Simulation summary

Ti(0001) contact on Ba3V2O8(0001) by r2SCAN+rVV10 with HSE06 band edges (remark: this method failed a lab check: a barrier's change between two metals on one substrate) → ΦBn 0.496 eV, ΦBp 4.85 eV
SrSn(010) grown on GaPO4(10-10), lattice match 2 by r2SCAN+rVV10 → shortest nearest-neighbour distance across the interface 2.42 Å
Cu–CdTe(001) interface by r2SCAN → interfacial energy 1.07 J/m²
Fm-3m TaN(100) on I4/mcm TlInTe2(211) by r2SCAN+rVV10 (remark: this method failed a lab check: work of separation) → interface separation energy 1.01 J/m²